Calculated properties

RPBE//rev-vdW-DF2 gives TiCpCl3 adsorbed on Al-terminated γ-TiAl(110) precovered with 3.7 CH3CH(CH2)CH3 per nm² (1.37 nm² cell) (remark: the same calculation in rev-vdW-DF2 missed its lab check on clean surfaces; the surface itself rearranges; may include a further rebuilding of the surface) an energy of adsorption (negative = exothermic) of 0.43 eV.
optB86b-vdW on r²SCAN geometries predicts that Hf migration by the vacancy mechanism in MoN (space group Pnma) (on Mo's site, paired with a vacancy of Mo, axes b < c < a) (remark: the same calculation in r2SCAN missed its lab check; the perfect host can distort, which makes this less sure; a structure wasn't relaxed in its final electronic state) has an activation energy of diffusion at a fixed vacancy concentration of 2.78 eV.